Computed values

## a-In–Ga–Zn–O with cation ratio In:Ga:Zn = 1:3:6, O atom (neighbours Zn at 1.90 Å (which has 4 O), Zn at 1.97 Å (4 O), In at 2.11 Å (6 O)), quenched structure 8, no defects, broadening of 1 eV, energy axis shifted so the ZnO peak matches experiment
r2SCAN with a full core hole results
remark: such values missed their lab check; a learned potential made the glass
onset of the O K-edge absorption (where the cross-section reaches 0.25 Mb): 531.53 eV
centroid of the O K-edge absorption (over 528 to 548 eV): 538.23 eV
peak energy of the O K-edge absorption (the only peak): 533.5 eV

## a-In–Ga–Zn–O with cation ratio In:Ga:Zn = 1:4:1, O atom (neighbours Ga at 1.89 Å (which has 4 O), Ga at 1.93 Å (4 O), Ga at 1.93 Å (4 O)), quenched structure 1, no defects, broadening of 1 eV, energy axis shifted so the ZnO peak matches experiment
LAK with a full core hole on r2SCAN geometries results
remark: such values missed their lab check; a learned potential made the glass
onset of the O K-edge absorption (where the cross-section reaches 0.25 Mb): 532.96 eV
centroid of the O K-edge absorption (over 528 to 548 eV): 538.26 eV
peak energy of the O K-edge absorption (the only peak): 534.9 eV

## amorphous In-Ga-Zn oxide (In:Ga:Zn = 2:1:1), O atom (neighbours In at 2.10 Å (which has 6 O), In at 2.15 Å (5 O), In at 2.19 Å (4 O), In at 2.25 Å (5 O)), defect-free, quenched sample 7, 1 eV broadening, energy scale calibrated to ZnO's measured peak
r2SCAN with half a core hole results
remark: such values missed their lab check; a learned potential made the glass
onset of the O K-edge absorption (where the cross-section reaches 0.25 Mb): 531.48 eV
centroid of the O K-edge absorption (over 528 to 548 eV): 538.60 eV
peak energy of the O K-edge absorption (1st of 3 peaks): 533.3 eV
peak energy of the O K-edge absorption (2nd of 3 peaks): 537.5 eV
peak energy of the O K-edge absorption (3rd of 3 peaks): 545.0 eV

## a-GaZnO (Ga:Zn = 1:5), O atom (neighbours Zn at 1.89 Å (which has 4 O), Zn at 1.97 Å (4 O), Zn at 2.01 Å (4 O), Zn at 2.06 Å (5 O)), quenched structure 1, no defects, broadening of 1 eV, energy axis shifted so the ZnO peak matches experiment
r2SCAN with a full core hole results
remark: such values missed their lab check; a learned potential made the glass
onset of the O K-edge absorption (where the cross-section reaches 0.25 Mb): 532.03 eV
centroid of the O K-edge absorption (over 528 to 548 eV): 538.63 eV
peak energy of the O K-edge absorption (1st of 3 peaks): 533.9 eV
peak energy of the O K-edge absorption (2nd of 3 peaks): 535.9 eV
peak energy of the O K-edge absorption (3rd of 3 peaks): 546.3 eV

## amorphous Ga-Zn oxide (Ga:Zn = 2:1), O atom (neighbours Ga at 1.89 Å (which has 4 O), Ga at 1.91 Å (4 O), Ga at 1.96 Å (5 O); 2.47 Å from the defect) at an O vacancy (charge +2; the missing O was bonded to 3 Ga; nearest metals Ga at 2.2 Å, Ga at 2.2 Å, Ga at 2.8 Å, Ga at 3.3 Å and Zn at 3.4 Å), 1 eV broadening, energy scale calibrated to ZnO's measured peak
LAK with a full core hole on r2SCAN geometries results
remark: such values missed their lab check; a learned potential made the glass; includes a lasting rearrangement of the glass
onset of the O K-edge absorption (where the cross-section reaches 0.25 Mb): 531.92 eV
centroid of the O K-edge absorption (over 528 to 548 eV): 538.95 eV
peak energy of the O K-edge absorption (1st of 3 peaks): 534.6 eV
peak energy of the O K-edge absorption (2nd of 3 peaks): 537.8 eV
peak energy of the O K-edge absorption (3rd of 3 peaks): 541.5 eV

## amorphous In-Zn oxide (In:Zn = 2:1), O atom (neighbours In at 2.09 Å (which has 6 O), In at 2.12 Å (6 O), In at 2.12 Å (6 O)), defect-free, quenched sample 7, 1 eV broadening, energy scale calibrated to ZnO's measured peak
r2SCAN with a full core hole results
remark: such values missed their lab check; a learned potential made the glass
onset of the O K-edge absorption (where the cross-section reaches 0.25 Mb): 531.39 eV
centroid of the O K-edge absorption (over 528 to 548 eV): 538.12 eV
peak energy of the O K-edge absorption (1st of 2 peaks): 533.1 eV
peak energy of the O K-edge absorption (2nd of 2 peaks): 538.6 eV

## a-In–Ga–Zn–O with cation ratio In:Ga:Zn = 5:1:6, O atom (neighbours Zn at 1.96 Å (which has 4 O), Zn at 1.98 Å (4 O), Zn at 2.03 Å (5 O), In at 2.14 Å (5 O)), quenched structure 7, no defects, broadening of 1 eV, energy axis shifted so the ZnO peak matches experiment
LAK with a full core hole on r2SCAN geometries results
remark: such values missed their lab check; a learned potential made the glass
onset of the O K-edge absorption (where the cross-section reaches 0.25 Mb): 532.11 eV
centroid of the O K-edge absorption (over 528 to 548 eV): 538.65 eV
peak energy of the O K-edge absorption (1st of 2 peaks): 534.1 eV
peak energy of the O K-edge absorption (2nd of 2 peaks): 546.7 eV

## a-In–Ga–Zn–O with cation ratio In:Ga:Zn = 2:1:2, O atom (neighbours Zn at 1.97 Å (which has 4 O), In at 2.05 Å (4 O), In at 2.17 Å (6 O), Zn at 2.44 Å (5 O); 2.22 Å from the defect) at an O vacancy (charge +2; the missing O was bonded to 2 In, 1 Ga and 1 Zn; nearest metals Zn at 2.0 Å, Ga at 2.5 Å, In at 2.6 Å, In at 2.7 Å and Ga at 2.8 Å), broadened by 1 eV, energy scale aligned to the experimental peak of ZnO
r2SCAN with a full core hole results
remark: such values missed their lab check; a learned potential made the glass
onset of the O K-edge absorption (where the cross-section reaches 0.25 Mb): 531.10 eV
centroid of the O K-edge absorption (over 528 to 548 eV): 538.04 eV
peak energy of the O K-edge absorption (1st of 3 peaks): 533.4 eV
peak energy of the O K-edge absorption (2nd of 3 peaks): 535.2 eV
peak energy of the O K-edge absorption (3rd of 3 peaks): 541.4 eV

## amorphous In-Zn oxide (In:Zn = 5:1), O atom (neighbours Zn at 2.00 Å (which has 4 O), In at 2.03 Å (5 O), In at 2.23 Å (6 O), In at 2.39 Å (6 O); 2.11 Å from the defect) at an O vacancy (charge +2; the missing O was bonded to 4 In; nearest metals In at 1.8 Å, In at 2.4 Å, In at 2.9 Å, In at 3.0 Å and Zn at 3.2 Å), 1 eV broadening, energy scale calibrated to ZnO's measured peak
r2SCAN with half a core hole results
remark: such values missed their lab check; a learned potential made the glass
onset of the O K-edge absorption (where the cross-section reaches 0.25 Mb): 531.26 eV
centroid of the O K-edge absorption (over 528 to 548 eV): 538.25 eV
peak energy of the O K-edge absorption (1st of 4 peaks): 533.4 eV
peak energy of the O K-edge absorption (2nd of 4 peaks): 537.5 eV
peak energy of the O K-edge absorption (3rd of 4 peaks): 539.9 eV
peak energy of the O K-edge absorption (4th of 4 peaks): 545.5 eV

## amorphous InGaZnO4 with a low mass density of 5.24 g cm⁻³, O atom (neighbours Zn at 2.07 Å (which has 4 O), Zn at 2.07 Å (4 O), In at 2.09 Å (4 O), In at 2.21 Å (5 O); 2.73 Å from the defect) at an O vacancy (charge +2; the missing O was bonded to 2 In, 1 Ga and 1 Zn; nearest metals Zn at 1.9 Å, Ga at 2.0 Å, In at 2.3 Å, In at 3.1 Å and In at 3.6 Å), broadened by 1 eV, energy scale aligned to the experimental peak of ZnO
r2SCAN with a full core hole results
remark: such values missed their lab check; a learned potential made the glass; includes a lasting rearrangement of the glass
onset of the O K-edge absorption (where the cross-section reaches 0.25 Mb): 531.37 eV
centroid of the O K-edge absorption (over 528 to 548 eV): 538.63 eV
peak energy of the O K-edge absorption (1st of 4 peaks): 533.6 eV
peak energy of the O K-edge absorption (2nd of 4 peaks): 540.1 eV
peak energy of the O K-edge absorption (3rd of 4 peaks): 542.4 eV
peak energy of the O K-edge absorption (4th of 4 peaks): 545.9 eV

## a-In–Ga–Zn–O with cation ratio In:Ga:Zn = 1:1:2, O atom (neighbours Ga at 1.95 Å (which has 4 O), Zn at 2.05 Å (4 O), Ga at 2.14 Å (3 O), Ga at 2.19 Å (5 O); 2.92 Å from the defect) at an O vacancy (charge 0; the missing O was bonded to 2 Ga and 1 Zn; nearest metals Ga at 1.5 Å, Ga at 1.8 Å, Ga at 3.2 Å, Zn at 3.3 Å and Zn at 3.4 Å), broadened by 1 eV, energy scale aligned to the experimental peak of ZnO
r2SCAN with a full core hole results
remark: such values missed their lab check; a learned potential made the glass; includes a lasting rearrangement of the glass
onset of the O K-edge absorption (where the cross-section reaches 0.25 Mb): 532.37 eV
centroid of the O K-edge absorption (over 528 to 548 eV): 538.20 eV
peak energy of the O K-edge absorption (1st of 4 peaks): 534.2 eV
peak energy of the O K-edge absorption (2nd of 4 peaks): 539.1 eV
peak energy of the O K-edge absorption (3rd of 4 peaks): 542.4 eV
peak energy of the O K-edge absorption (4th of 4 peaks): 544.7 eV

## a-GaZnO (Ga:Zn = 1:2), O atom (neighbours Ga at 1.79 Å (which has 4 O), Zn at 1.87 Å (4 O), Zn at 1.93 Å (4 O)), quenched structure 2, no defects, broadening of 1 eV, energy axis shifted so the ZnO peak matches experiment
LAK with a full core hole on r2SCAN geometries results
remark: such values missed their lab check; a learned potential made the glass
onset of the O K-edge absorption (where the cross-section reaches 0.25 Mb): 532.29 eV
centroid of the O K-edge absorption (over 528 to 548 eV): 538.61 eV
peak energy of the O K-edge absorption (1st of 2 peaks): 535.3 eV
peak energy of the O K-edge absorption (2nd of 2 peaks): 544.2 eV

## a-InGaO (In:Ga = 1:1), O atom (neighbours Ga at 1.99 Å (which has 5 O), In at 2.15 Å (5 O), In at 2.18 Å (6 O), In at 2.45 Å (5 O); 2.8 Å from the defect) at an O vacancy (charge +2; the missing O was bonded to 3 In; nearest metals In at 2.7 Å, In at 2.7 Å, Ga at 2.8 Å, In at 2.9 Å and In at 3.2 Å), broadened by 1 eV, energy scale aligned to the experimental peak of ZnO
LAK with a full core hole on r2SCAN geometries results
remark: such values missed their lab check; a learned potential made the glass
onset of the O K-edge absorption (where the cross-section reaches 0.25 Mb): 531.53 eV
centroid of the O K-edge absorption (over 528 to 548 eV): 538.40 eV
peak energy of the O K-edge absorption (1st of 3 peaks): 533.5 eV
peak energy of the O K-edge absorption (2nd of 3 peaks): 538.7 eV
peak energy of the O K-edge absorption (3rd of 3 peaks): 541.8 eV

## a-GaZnO (Ga:Zn = 5:1), O atom (of a hydroxyl; neighbours Ga at 1.89 Å (which has 4 O), Zn at 2.02 Å (4 O), Zn at 2.20 Å (5 O); H at 1.007 Å; 1.01 Å from the defect) at interstitial H (charge +1; as a hydroxyl; nearest metals Ga at 2.4 Å, Zn at 2.5 Å, Zn at 2.5 Å, Ga at 2.6 Å and Ga at 2.8 Å), broadened by 1 eV, energy scale aligned to the experimental peak of ZnO
LAK with a full core hole on r2SCAN geometries results
remark: such values missed their lab check; a learned potential made the glass
onset of the O K-edge absorption (where the cross-section reaches 0.25 Mb): 534.35 eV
centroid of the O K-edge absorption (over 528 to 548 eV): 539.83 eV
peak energy of the O K-edge absorption (1st of 3 peaks): 536.5 eV
peak energy of the O K-edge absorption (2nd of 3 peaks): 539.1 eV
peak energy of the O K-edge absorption (3rd of 3 peaks): 540.5 eV

## a-InGaO (In:Ga = 3:1), O atom (neighbours In at 2.13 Å (which has 6 O), In at 2.14 Å (5 O), In at 2.19 Å (6 O), In at 2.20 Å (7 O)), quenched structure 7, no defects, broadening of 1 eV, energy axis shifted so the ZnO peak matches experiment
LAK with a full core hole on r2SCAN geometries results
remark: such values missed their lab check; a learned potential made the glass
onset of the O K-edge absorption (where the cross-section reaches 0.25 Mb): 531.83 eV
centroid of the O K-edge absorption (over 528 to 548 eV): 538.47 eV
peak energy of the O K-edge absorption (1st of 3 peaks): 533.6 eV
peak energy of the O K-edge absorption (2nd of 3 peaks): 538.2 eV
peak energy of the O K-edge absorption (3rd of 3 peaks): 542.0 eV

## amorphous In-Ga-Zn oxide (In:Ga:Zn = 4:1:1), O atom (neighbours In at 2.06 Å (which has 6 O), In at 2.06 Å (5 O), In at 2.20 Å (6 O)), defect-free, quenched sample 5, 1 eV broadening, energy scale calibrated to ZnO's measured peak
r2SCAN with half a core hole results
remark: such values missed their lab check; a learned potential made the glass
onset of the O K-edge absorption (where the cross-section reaches 0.25 Mb): 531.22 eV
centroid of the O K-edge absorption (over 528 to 548 eV): 538.24 eV
peak energy of the O K-edge absorption (1st of 2 peaks): 533.2 eV
peak energy of the O K-edge absorption (2nd of 2 peaks): 537.4 eV